At the r²SCAN+rVV10//rev-vdW-DF2 level, an adsorbate layer of CH<sub>3</sub>CH(CH<sub>2</sub>)CH<sub>3</sub> on Al<sub>3</sub>Ta(110) with Al termination (lateral cell area: 1.4 nm²) (remark: not checked against measurements; at best metastable in rev-vdW-DF2; may be far too high, as forms that rebuild the surface were set aside) shows an E<sub>f</sub> per adsorbate at 6.5 nm⁻² (average, referenced to CH<sub>4</sub>(g) and H<sub>2</sub>(g)) of 3.53 eV.